Formula & Case & Functional & Remark & Result \\
\hline
slab of Ge(111) whose top-layer atoms are each capped with one H & etch step (*Ge)SiBr3 + HF(g) → *GeH + SiBr3F(g) (HF breaking the last Si-Ge back bond), in-plane cell area of 1.25 nm² & HSE06-D3(BJ)//r2SCAN+rVV10 & its k-points omit Γ, so the gap may be too wide & position of the slab's lowest empty electronic level after the step and loss of any gaseous product (vacuum level set to zero) -3.06 eV \\
OH/NH-terminated β-Si3N4(0001) (6.0 OH/nm², 6.0 NH/nm²) & etch step (*N)2(*NH)Si(OH) + H2O(g) + H2O(g) → (*N)2Si(OH)2···*NH2 + H2O(g) (H2O adding across the Si-N back bond (to *NH), with a second H2O as the proton's relay), in-plane cell area of 1.50 nm² & HSE06-D3(BJ)//r2SCAN+rVV10 & one edge is a state of the slab's back; the surface is metastable, as it has a lower form & position of the slab's lowest empty electronic level after the step and loss of any gaseous product (vacuum level set to zero) -1.75 eV \\
α-cristobalite SiO2(101) with 4.9 single silanols per nm² & reaction O-Ge(OEt)3* + Se(SiMe3)2 → O-Ge(OEt)2(Se(SiMe3))* + SiMe3(OEt) (ligand swap with a co-reactant; following O-H* + Ge(OEt)4 → O-Ge(OEt)3* + EtOH; the grafted Ge is bonded to one O of the surface), 1.63 nm² cell & HSE06-D3(BJ)//r2SCAN+rVV10 & - & slab ε_LUMO referenced to the vacuum level (after the step, any evolved gas removed) -0.96 eV \\
(10-10)-oriented AlN with one Al–OH bond per surface Al and one N–H bond per surface N & etch step *Al + *OH + HF(g) + HF(g) → *Al-F + HF(g) + H2O(g) (HF turning OH into H2O, with a second HF as the proton's relay), in-plane cell area of 0.93 nm² & HSE06-D3(BJ)//r2SCAN+rVV10 & the surface is metastable, as it has a lower form & position of the slab's lowest empty electronic level after the step and loss of any gaseous product (vacuum level set to zero) -1.91 eV \\